Computed values

| compound | symmetry | case | functional | nearest-neighbor distance of N at the dislocation core, charge state 0 [Å] | Löwdin charge on N at the dislocation core in charge state 0 [e] | Hirshfeld moment on the N atom at the dislocation core (q = 0) [Bohr magnetons] | distance from the dislocation core center to the most stable site, q = 0 [Å] | excess Voronoi volume of its most stable site in the clean dislocation core, for charge state 0 [%] |
|---|---|---|---|---|---|---|---|---|
| hexagonal silicon carbide | P6₃mc, hexagonal | N_Si at the Si core of the basal-plane 30° Shockley partial dislocation, 4H polytype, Burgers vector 1/3⟨1-100⟩, line along ⟨11-20⟩, glide plane (0001), core structure: glide set, with its core atoms paired along the line, one defect per 12.3 Å of line | DFT-r2SCAN | 1.53 | -0.39 | 0.14 | 0.7 | 11.6 |